alpha-AlF3 (R-3c), interstitial Ag by HSE (remark: the guest may have taken a host atom's site) → nearest-neighbor Ag-F distance (charge state -1) 2.36 Å